Computed values

r2SCAN meta-GGA run on La3IrGa3Si2 (P-62m), 193Ir Mössbauer spectrum finished: QS(Ir) = 0.58 mm/s, electric field gradient Vzz at Ir = 3.79 ×10²¹ V/m², asymmetry parameter of the electric field gradient at Ir = 0.00
r2SCAN meta-GGA run on HfIrRh (P63/mmc), Ir-193 Mossbauer data finished: QS(Ir) = -1.34 mm/s, electric field gradient Vzz at Ir = -8.66 ×10²¹ V/m², asymmetry parameter of the electric field gradient at Ir = 0.00
HSE06 hybrid DFT run on ZnSn0.75Ge0.25P2 (I-42d), randomly mixed alloy finished: theoretical band gap bowing parameter = 0.76 eV
r2SCAN meta-GGA run on Co7Ni9 (Pm-3m) finished: elastic constant C11 = 219 GPa, elastic constant C12 = 184 GPa, elastic constant C44 = 139 GPa